DFT results

Crystal  Space group  Theory  Remark  Bulk over shear modulus  Longitudinal sound speed [km/s]  Transverse sound speed [km/s]  Mean sound speed [km/s]  Debye temperature [K]  Minimum lattice thermal conductivity [W/(m K)]
CaInGa6  Pmm2  r²SCAN  metallic, and in good metals electrons carry most of the heat  2.86  3.67  1.79  2.01  219  0.54
Y6SbTe3S2  C2/m, No. 12  r2SCAN+rVV10  metallic, and in good metals electrons carry most of the heat  1.82  4.71  2.65  2.95  295  0.63
La3Mg2Pt3In  Amm2, No. 38  r²SCAN  metallic, and in good metals electrons carry most of the heat  2.81  3.63  1.78  2.00  208  0.49
C5H5NCl2  P21/m  r2SCAN+rVV10  -  2.47  3.78  1.94  2.17  286  0.83